[r2SCAN ΔSCF on r2SCAN+rVV10 geometries] amorphous Al2O3 bearing 7.2 OH groups per square nanometer, C atom (bonded to 3 H and C; 2.3 Å above the adsorbate-free surface's top heavy atom) of intact adsorbed Hf(NEtMe)4, adsorbed at a surface density of 0.45 × 10¹⁴ per cm² (remark: its lab check passed, but had no case like this; one small patch, and a learned potential made the glass; the surface is metastable, as it has a lower form; at best metastable, as a reacted form is lower): C 1s BE (vs. E_vac of the adsorbate-free surface, one-point calibration to experiment) = 289.63 eV
[CCSD(T)//ωB97X-D3(BJ)] gas-phase dissociation GaMe2(nBu) → GaMe2 + nBu (remark: not checked against measurements): BDE at 0 K = 3.14 eV
[PBEsol on r2SCAN geometries] Ti at an Ru site in a-Ru50Ti50, mean of the per-site values (remark: not checked against measurements; a learned potential made the glass; only 2 sites gave a value; sites were chosen for an easy hop of the host's atom): E_b(solute–V_Ru), neighbouring pair, positive for attraction = -0.40 eV, vacancy exchange barrier with a neighboring Ru vacancy = 0.48 eV
[DFT-r2SCAN] α-quartz SiO2 [#154], C_Si-Ge_Si pair, total spin moment of 1 μB in the -1 charge state and 0 μB in the -2 charge state (remark: one charge is never the lowest (negative U); the same atoms are lower as another defect): offset ΔQ of the potential energy curve minima for charge states -1 and -2 = 4.26 amu^½ Å, largest shift in atomic position between the relaxed -1 and -2 charge states = 0.34 angstrom